DFT results

Within r2SCAN+rVV10, the reaction GeCl4 → GeCl3* + Cl* (opening one of the surface's Si-O bonds) on dried non-crystalline SiO2 featuring exposed, strained Si sites and free OH groups at an areal density of 1.4 nm⁻² (cell footprint 1.45 nm²) (remark: one patch of a glass that a learned potential made; the slab has a lower form) is found to have a Ge-O distance at the transition state (a bond that the reaction forms) of 2.25 Å, a Cl-Si distance at the transition state (a bond that the reaction forms) of 2.30 Å, a Ge-Cl distance at the transition state (a bond that the reaction breaks) of 2.25 Å, a O-Si distance at the transition state (a bond that the reaction breaks) of 1.84 Å and a lower bound on the transition state's imaginary frequency of 68 cm-1.
Within r2SCAN+rVV10, the etch step (*Ge)2(*GeH)GeH + H2O(g) + NH3(g) → (*Ge)2(*GeH)Ge(OH) + H2(g) + NH3(g) (H2O replacing H, with NH3 as the proton's relay) on Ge(100)-(2×1), with one H on each dimer atom (1.28 nm² cell) is found to have a Ge-O distance at the transition state (a bond that the reaction forms) of 1.87 Å, a N-H distance at the transition state (a bond that the reaction forms) of 1.03 Å, a H-H distance at the transition state (a bond that the reaction forms) of 1.07 Å, a O-H distance at the transition state (a bond that the reaction breaks) of 1.93 Å, a N-H distance at the transition state (a bond that the reaction breaks) of 1.25 Å and a Ge-H distance at the transition state (a bond that the reaction breaks) of 1.84 Å.